Simulation summary

1. Si–O bond cleavage in Si(OH)3-OSiH3 (a cluster model of SiO2) by NH3 in aqueous solution, 3 further explicit waters, etchant at 1 mol/L, associative path: ωB97M-V/SMD//B3LYP-D4 (remark: this method missed its lab check) electronic energy of the entrance-channel complex relative to the separated-reactant asymptote -51.1 kJ/mol, electronic energy ΔE of the first TS (formation of the silicon-nitrogen bond) with the isolated reactants as zero -19.9 kJ/mol, electronic energy ΔE of the addition intermediate referenced to the free reactants -41.6 kJ/mol, electronic energy of TS2 (Si-O bond cleavage) relative to the separated reactants 36.6 kJ/mol, relative electronic energy of the product complex (separated reactants set to zero) 10.1 kJ/mol
2. the aqueous cleavage of the Zn-O bond of Zn(OH)(H2O)2-OIn(OH)2(H2O) (a cluster model of an oxide of In, Ga, Zn or Sn, such as IGZO or ITO) by acid hydrolysis with H3O⁺, 3 further explicit waters, etchant at 1 mol/L, hydrolysis: ωB97M-V/SMD//B3LYP-D4 (remark: this method missed its lab check; includes the metal's uptake of water; the metal may hold too few waters; forms with a further bridge, which can be much lower, were left out) electronic energy of the entrance-channel complex relative to the separated-reactant asymptote -133.7 kJ/mol, electronic activation energy ΔE‡ for breaking the Zn–O bond, referenced to infinitely separated reactants -107.5 kJ/mol, relative electronic energy of the product complex (separated reactants set to zero) -117.4 kJ/mol
3. Si–O bond scission in aqueous Si(OSiH3)F2-OSiH3, a molecular model of SiO2, by H2O with the aid of H2SO4, 3 further explicit waters, etchant at 1 mol/L, its parts already together, associative path: ωB97M-V/SMD//B3LYP-D4 (remark: this method missed its lab check) electronic energy of the entrance-channel complex relative to the separated-reactant asymptote -33.2 kJ/mol, electronic energy ΔE of the first TS (formation of the silicon-oxygen bond) with the isolated reactants as zero -11.1 kJ/mol, Eel(INT1, adduct) − Eel(separated reactants) -27.6 kJ/mol, electronic energy of the second transition state (2 hydrogen transfers) with respect to the isolated reactants 0.9 kJ/mol, Eel(INT2, adduct) − Eel(separated reactants) -19.0 kJ/mol, electronic energy of TS3 (Si-O bond cleavage) relative to the separated reactants -12.6 kJ/mol
4. oxidation of the Ge–Si bond in the SiGe cluster model Ge(OH)2F-SiH3 by HO2⁻ in water, 3 further explicit waters, etchant at 1 mol/L, multistep oxidation: ωB97M-V/SMD//B3LYP-D4 (remark: this method missed its lab check) electronic energy of the entrance-channel complex relative to the separated-reactant asymptote -67.0 kJ/mol, Eel(INT1, adduct) − Eel(separated reactants) -95.8 kJ/mol, electronic energy of the second transition state relative to the separated reactants (Si-O forms and Ge-O breaks) -63.0 kJ/mol, electronic energy of the second intermediate relative to the separated reactants (with the bond whole) -79.9 kJ/mol, electronic energy of TS3 (Ge-Si bond cleavage) relative to the separated reactants -76.7 kJ/mol, electronic energy of the third intermediate relative to the separated reactants (with the bond broken and nothing in its place) -151.2 kJ/mol